Computed values

PBE predicts that K2VBr4 (space group Pbam, no. 55) has a mean atomic volume of 32.5 Å^3/atom.
r2SCAN predicts that LiGaSn2 (space group C2221) (no spin) has a mean atomic volume of 25.7 Å^3/atom.
r2SCANh gives KNaNi2O4 (space group C2/m, no. 12) an E_g (r2SCANh) of 1.71 eV and an offset of the lowest direct bandgap above the fundamental bandgap with the r2SCANh hybrid functional of 0.25 eV.
HSE06 predicts that Be2(BO3)F (space group R32, no. 155) has a calculated energy gap of 8.22 eV.
r2SCAN predicts that YPt3Si2 (space group P6/mmm, no. 191) has an E_f of -0.92 eV/atom.
r2SCAN gives Ti4VSi2B (space group I4/mcm, no. 140) a mass density of 4.69 g cm⁻³, a decomposition energy ΔE_d (compound minus competing phases) of 87 meV/atom, a cohesive energy per atom of 5.56 eV/atom and a DOS at the Fermi level of 0.84 per eV per atom.
rev-vdW-DF2 predicts that AgAuCl4 (space group P21/c, no. 14) has an E_f of -0.46 eV/atom.
r2SCAN predicts that LiBa2NpO6 (space group Fm-3m, no. 225) has an optical dielectric constant calculated with r2SCAN of 4.10.
r2SCAN+rVV10 gives Sr2P2TeS5 (space group P1, no. 1) an E_f of -1.22 eV/atom.
PBE predicts that FeIr2Sb2 (space group P-6m2) has a mass density of 12.89 g cm⁻³, a decomposition energy ΔE_d (compound minus competing phases) of 376 meV/atom, a cohesive energy per atom of 4.87 eV/atom and a DOS at the Fermi level of 0.60 per eV per atom.
r2SCAN gives Lu2MgGe2 (space group P4/mbm) a mass density of 8.27 g cm⁻³, a decomposition energy ΔE_d (compound minus competing phases) of -38 meV/atom, a cohesive energy per atom of 4.41 eV/atom and a DOS at the Fermi level of 0.24 per eV per atom.
PBE predicts that MgBe2Cl6 (space group Fdd2, no. 43) has an E_f of -1.58 eV/atom.
r2SCAN+U predicts that LiCo2O4 (space group P2/m, no. 10) has a mass density of 4.83 g cm⁻³ and a decomposition energy ΔE_d (compound minus competing phases) of 48 meV/atom.
r2SCAN predicts that Fe3Co3RhAs (space group R-3m, no. 166) has an E_f of -0.12 eV/atom.
rev-vdW-DF2 predicts that TlInTeSe (space group Cm, no. 8) has an E_f of -0.39 eV/atom.
r2SCAN gives Pd2AgGa (space group P4/mmm, no. 123) a decomposition energy ΔE_d (compound minus competing phases) of 30 meV/atom and a DOS at the Fermi level of 0.28 per eV per atom.